Simulation summary

DFT-PBEsol gives Ge5S2Se2Te (#8) (remark: without LO-TO splitting) a highest zone-center phonon of 230 cm⁻¹. DFT-PBEsol gives Cu5In4Ni3 (#164) (remark: without LO-TO splitting) a highest zone-center phonon of 216 cm⁻¹. SevenNet-l3i5 (machine-learned potential) gives Ge4MnSe5 (#79) (remark: without LO-TO splitting) a highest zone-center phonon of 159 cm⁻¹. MACE-MPA-0 (machine-learned potential) gives AgGaSc (#189) (remark: without LO-TO splitting) a highest zone-center phonon of 197 cm⁻¹. MACE-MPA-0 (machine-learned potential) gives Ca2Ni (Pnma) (remark: without LO-TO splitting) a highest zone-center phonon of 195 cm⁻¹. PET-OMat-S (machine-learned potential) gives Al3Mn (#136) (remark: without LO-TO splitting) a highest zone-center phonon of 426 cm⁻¹. MEAM (force field) predicts that AgCu9 (P4/mmm) (remark: without LO-TO splitting) has a highest zone-center phonon of 220 cm⁻¹. SevenNet-l3i5 (machine-learned potential) gives Hf4C2AsTe (P-6m2) (remark: without LO-TO splitting) a highest zone-center phonon of 560 cm⁻¹. PET-OMat-S (machine-learned potential) gives BaSn2Ge2 (I4/mmm) (remark: without LO-TO splitting) a highest zone-center phonon of 129 cm⁻¹. rVV10 predicts that HfNbS6Zr (#149) (remark: without LO-TO splitting) has a highest zone-center phonon of 330 cm⁻¹. DFT-PBEsol gives CdCl3FRb2 (#71) (remark: without LO-TO splitting) a highest zone-center phonon of 356 cm⁻¹. DFT-PBEsol gives Hf5Rh4Ru (#123) (remark: without LO-TO splitting) a highest zone-center phonon of 185 cm⁻¹. DFT-PBEsol gives Ru2Pt2NiAl5 (P4/mmm) (remark: without LO-TO splitting) a highest zone-center phonon of 398 cm⁻¹. DFT-PBEsol predicts that Cr6Ta7 (#166) (remark: without LO-TO splitting) has a highest zone-center phonon of 331 cm⁻¹. MEAM (force field) gives Fe2MnNi (#166) (remark: without LO-TO splitting) a highest zone-center phonon of 259 cm⁻¹. MACE-MPA-0 (machine-learned potential) gives AlCuNi2 (#139) (remark: without LO-TO splitting) a highest zone-center phonon of 297 cm⁻¹.